Ir7Al6Si8 (Im-3m) | r2SCAN | ΔEf: -0.61 eV atom⁻¹
Si2C (P4_2/ncm) | r2SCAN | shear modulus μ: 105 GPa | E: 256 GPa
BiHgO2Cl (P2_1/m) | r2SCAN+D4 | calculated electronic band gap: 2.38 eV
V9Te8 (Pm) | r2SCAN | shear modulus μ: 30 GPa | E: 75 GPa
InB4O6 (R-3) | r2SCAN | mean atomic volume: 12.3 Å3/atom
Hf2HgSnB3 (P-3m1), (0001) surface | r2SCAN | work function φ: 4.23 eV
Li2PdAl (P42/mmc), (111) surface | r2SCAN | surface energy σ: 1.11 J/m²
InTiSbO6 (P312) | r2SCAN | calculated density: 6.01 g/cm^3 | cohesive energy (E_coh): 5.17 eV atom⁻¹
Ca5Bi2I4 (P2/m) | r2SCAN | high-frequency dielectric constant ε∞ (r2SCAN): 5.59
κ-Al2O3 | r2SCAN | magnetization M: 0.00 μB per atom
BaCu2SiTe2Se2 (P3121) | r2SCAN+rVV10 | ΔEf: -0.74 eV atom⁻¹
TlCu3S2 (C2/m), (001) surface | the study of adsorption in HSE06+D4 (starting from r2SCAN+rVV10's structures) | energy of adsorption of CO from the D4-corrected HSE06 hybrid functional: -0.26 eV
rhombohedral LaOF (R-3m) | r2SCAN+U, at the ground state's structure | estimated EC − E_5d(Ce³⁺): 0.31 eV
HgHfO3 (P21/m) | HSE06 | calculated electronic band gap: 3.87 eV
Pb15Zr16O45(TeO3) (P1) | HSE06 | ΔEf: -2.50 eV atom⁻¹
CuSi2O5 (C2/m) | r2SCAN+U+rVV10 | mean atomic volume: 14.4 Å3/atom